Crystal & Space group & System & Method & Remark & Result \\
\hline
monoclinic hafnia & P2₁/c & vacancy-lanthanum pair (VO–LaHf), charge +2, spin 1/2, on the O site with 3 Hf at a mean 2.08 Å, about C1 symmetry, nucleus: Hf with 7 O at 2.06 to 2.18 Å, 4.34 Å from the atom with the most spin & DD-PBE0 on HSE06 geometries & the isotropic part lacks core polarization & isotropic hyperfine coupling constant of ¹⁷⁷Hf 5.02 MHz; b(¹⁷⁷Hf) in A∥ = a + 2b 1.25 MHz \\
thermal atomic layer deposition of PtSi from sequential Pt(CH₂CHCH₂)₂ and SiH₄ pulses on the silicon-terminated PtSi(011) surface (lattice parameters b < a < c) & - & doses: 10 Pa for 2 s then 100 Pa for 10 s, with 5 s purges & a mean-field microkinetic model on optB88-vdW//rev-vdW-DF2 (worse than guessing on published processes) & this model missed its lab check; growth from the precursor alone may be false; the model has no sink for the precursor's carbon, so any that stays limits growth; no sign that the precursor is stable; saturation is unsure, as dense layers rebuild the surface; a dose's limit may be the assumed depth at some temperatures & upper temperature limit of the ALD window (scanned from 50 to 400 °C) 150 °C \\
loss of one H atom from adsorbed CH₂NCH₂ to the surface, forming CH₂NCH* and H*, on Si-terminated MoSi₂(112) in the tetragonal phase & - & - & rev-vdW-DF2 & - & breaking C-H bond distance at the TS 1.62 Å; magnitude of the imaginary frequency at the transition state in the rigid-slab approximation 724 cm^-1; net QTAIM charge on the adsorbate in the transition state -1.86 e; ZPE correction to the forward barrier -0.18 eV \\
reaction cyclo[CH2CH2CH2CH2CHCH]* → cyclo[CH2CH2CH2CHCHCH]* + H* on Al-terminated γ-TiAl(110) & - & - & optB88-vdW//rev-vdW-DF2 & the same calculation in rev-vdW-DF2 missed its lab check & activation energy (Ea) relative to the adsorbed reactant state 1.23 eV; transition-state energy referenced to the vapour-phase reactant 0.58 eV \\
SiO2 on the polar faces of 4H-SiC (model 2) & - & C atom (bonded to 1 C at 1.69 Å and 3 Si at 1.90 to 1.91 Å; 0.0 Å from the defect's centre; at the interface at the Si face (0001) of 4H-SiC) at a C dangling bond (backed by three Si, a C adatom over a second-layer C) (charge +1; at the interface at the Si face (0001) of 4H-SiC) in a stack & HSE & one small model of the interface & ground-state intrinsic atomic orbital (IAO) charge on the carbon atom -0.63 e \\
excess Mo atom in non-crystalline WN & - & relaxed from the largest voids, mean over sites & r²SCAN & a learned potential made the glass & Mo Bader charge in the transition state for the lowest-barrier migration hop 1.33 e; volume of the Bader basin of Mo at the easiest hop's saddle 13.4 Å3; Mo magnetic moment at the saddle point of the easiest hop 0.2 μB; dNN(Mo) at the saddle point of the lowest-barrier hop 2.00 Å \\
Ba/Ta co-substituted anatase TiO₂ with 1 Ba and 2 Ta on the Ti sublattice per 16 f.u. & - & lowest arrangement found, stress-free, space group P1, the ideal anatase cell's axes a ≤ b & GGA-PBEsol & the same calculation in PBEsol on the r2SCAN+rVV10 structure missed its lab check & clamped-ion permittivity ε∞,a 6.06; b-axis optical permittivity 6.12; high-frequency dielectric constant along c 5.52 \\
hexagonal molybdenum monocarbide (MoC) & P6̄m2 & H trapped at a vacancy of C, H next to 6 Mo and 8 C & r²SCAN & not checked against measurements & interstitial H–vacancy binding energy without zero-point correction (positive = attractive) 0.58 eV; vacancy trapping energy of interstitial hydrogen with zero-point correction (positive when trapping is favorable) 0.72 eV \\
reaction Al(CH3CH(CH2)CH3)2(CH3O)* → Al(CH3CH(CH2)CH3)(CH3O)* + CH3CH(CH2)CH3* on Al-terminated Al3Ta(110) & - & - & rev-vdW-DF2 & this method missed its lab check; the path may not begin at the reactant's pose; the top lies below the separated reactants or products & transition-state energy referenced to the vapour-phase reactant -2.21 eV \\
amorphous InGaZnO4 of low density (4.75 g/cm³) & - & O atom (bonded to 1 In, 1 Ga and 2 Zn; 2.65 Å from the defect) at an O vacancy (charge 0; the missing O was bonded to 2 In, 1 Ga and 1 Zn; nearest metals Ga at 2.0 Å, Zn at 2.5 Å, In at 2.6 Å, In at 2.9 Å and Zn at 3.3 Å) & r²SCAN & such values missed their lab check; a learned potential made the glass & C_Q(¹⁷O) -2.43 MHz; asymmetry ηQ of the quadrupole coupling tensor 0.85 \\
adsorbate-free bixbyite In₂O₃(111) & - & etch step F2(g) → F (on 1 In and 1 O) + F (on 2 In) (F2 breaking its F-F bond), 1.78 nm² cell & HSE06-D3(BJ)//r2SCAN+rVV10 & not checked against measurements & adsorption energy of the pre-reaction complex (negative if exothermic) 0.12 eV; energy of reaction (infinitely separated reactants to product) -2.71 eV \\
aqueous-phase rupture of the Si–O linkage by the H₂PO₄⁻ ion in a silylated oxide or low-permittivity film modeled as the cluster Si(CH₃)₃-OSi(OH)₃ & - & 3 further explicit waters, etchant at 1 mol/L, direct path with no adduct & r2SCAN-D4/SMD//B3LYP-D4 & this method missed its lab check & activation free energy at 25 °C (largest rise from the reactants or any earlier minimum) 118.5 kJ mol⁻¹; log10 of the per-bond transition state theory rate in s⁻¹ at 25 °C in 1 M etchant -8.0 \\
alpha-quartz silica & P3₂21 & hydrogen interstitial (Hᵢ), in the lowest form on its migration path & r²SCAN & a rival form or path lies close; not checked against measurements & charge-state -1 relaxation volume, Fermi level pinned to the valence band edge 16.4 Å3; defect relaxation volume in charge state -1 at EF = E_CBM 1.5 Å3 \\
the (30-32)[1-210] symmetric tilt grain boundary in hcp Ru & - & - & r²SCAN & - & nearest-neighbor Ru-Ru distance (shortest) 2.44 Å \\
monoclinic AlCu & C2/m & Al on Cu's site paired with one Cu vacancy, cell with β = 125° & r²SCAN & not checked against measurements & pairing energy (Cu vacancy and Al on Cu's site, positive means attraction) 0.11 eV \\
an adlayer of atomic N on Mo/N-terminated β-Mo2N(001) & - & 1.08 nm² cell & rev-vdW-DF2 & not checked against measurements; the surface itself rearranges & E_f per adsorbate at 9.3 nm⁻² (average, referenced to N₂(g)) -0.98 eV \\